At the HISS level, O vacancy with 2 added H atoms near the amorphous La₂O₃/amorphous SiO₂ interface (1.6 Å into the amorphous SiO2 from interface 1) (remark: one site in one model; the passivant doesn't stay bonded at the defect; the defect moves or rebonds away from this site; an unsure charge correction; its depth differs with its charge; the same calculation in HSE06 missed its lab check) shows an E(+4/0) − EV, with EV of amorphous La₂O₃ of 3.30 eV.